triclinic ordered Ge0.1875Si0.8125 (P1) by r2SCAN, quasi-harmonic to first order => mean linear thermal expansion at 300 K by r2SCAN 3.5 10⁻⁶/K, mean linear thermal expansion from 300 to 1000 K by r2SCAN 4.5 10⁻⁶/K, mean Grüneisen parameter at 300 K by r2SCAN 0.59, thermal pressure coefficient at 300 K by r2SCAN 0.96 MPa/K
rhombohedral Al2N3Ti5 (R-3m) by r²SCAN => resistivity at 300 K of a square wire 8 nm wide in r2SCAN, with any correction for spin-orbit coupling 51.7 μΩ cm, Drude lifetime of the electrons at 300 K in r2SCAN, with any correction for spin-orbit coupling 13.3 fs, phonon-limited resistivity at 77 K by Ziman's formula in r2SCAN, with any correction for spin-orbit coupling 2.35 μΩ cm, plasma energy in r2SCAN, with any correction for spin-orbit coupling 2.93 eV, rise of the phonon-limited resistivity with temperature at 300 K 0.467 % per K, ratio of the highest to the lowest resistivity by direction in r2SCAN, with any correction for spin-orbit coupling 2.04
melilite-type Ge2OS6Sr2Zn, (201) surface by r2SCAN+rVV10 => ionization energy 5.7 eV
cubic Fe3NbNi12 (Im-3m), (111) surface by r²SCAN => work function 4.9 eV
triclinic Cd3Cu2O16P4 (P1) by r2SCAN+U => density 4.33 g/cm³, energy above competing phases 94 meV/atom
La5Mo2O12 (C2) by r2SCAN+U => density 6.07 g/cm³, energy above competing phases -3 meV/atom
orthorhombic GeSe2Y3 (Immm) by phonons alone in r2SCAN, at 300 K => mean free path of electrons at 300 K in r2SCAN, with any correction for spin-orbit coupling 11.6 nm, phonon-limited resistivity at 300 K 20.01 μΩ cm
rhombohedral ordered PbTe0.5S0.5 (R-3m) by HSE06 => theoretical least direct gap 1.05 eV